Computed values

r2SCAN+rVV10 gives Cl₄F₃In₅ in C2/m, monoclinic a hole mass (at 12° from the normal to the bc plane) of 0.64 m_e, a hole mass (at 12° from c) of 1.1 m_e and a hole mass (along b) of 1.6 m_e. r²SCAN gives UGe2 in Cmmm (remark: metallic, and in good metals electrons carry most of the heat) a bulk over shear modulus of 1.44, a longitudinal sound speed of 3.96 km/s, a transverse sound speed of 2.38 km/s, a mean sound speed of 2.63 km/s, a Debye temperature of 283 K and a minimum lattice thermal conductivity of 0.63 W/(m K). r²SCAN gives C₄Er₄Ni₁₃ in Cmmm, orthorhombic a mean Bader charge (Er) of 1.64 e, a mean Bader charge (Ni) of -0.20 e and a mean Bader charge (C) of -0.98 e. r²SCAN predicts that Mg2PtSi in P63/mmc has a mean interband ε2 from 800 to 2500 nm of 8.4.